[r²SCAN] LiCu2VO4 (I-42m): total magnetic moment per atom = 0.0 μ_B/atom
[HSE06] CdK2O7P2 (C2/c): calculated VBM–CBM gap = 5.9 eV